DFT results

formula; system; method; remark; diffusion cross-section Q⁽¹⁾ at E = 100 eV [Å²]; diffusion cross-section Q⁽¹⁾ at E = 300 eV [Å²]; diffusion cross-section Q⁽¹⁾ at E = 1000 eV [Å²]; diffusion cross-section Q⁽¹⁾ at E = 3000 eV [Å²]
technetium–rhenium neutral-atom pair in isolation; lowest electronic state found, classical scattering, repulsive part of the potential, vs. center-of-mass energy; scalar-relativistic r²SCAN; not checked against measurements; 4.69; 3.22; 1.94; 1.09
rhenium–osmium neutral-atom pair in isolation; lowest electronic state found, classical scattering, repulsive part of the potential, vs. center-of-mass energy; scalar-relativistic LDA; not checked against measurements; 5.02; 3.52; 2.16; 1.28
lutetium–rhenium neutral-atom pair in isolation; lowest electronic state found, classical scattering, repulsive part of the potential, vs. center-of-mass energy; scalar-relativistic r²SCAN; not checked against measurements; 4.93; 3.38; 2.08; 1.25
an isolated pair of neutral La and Pb atoms; lowest electronic state found, classical scattering by the repulsive part of the potential, by centre-of-mass energy; scalar-relativistic LDA; not checked against measurements; 6.36; 4.07; 2.35; 1.32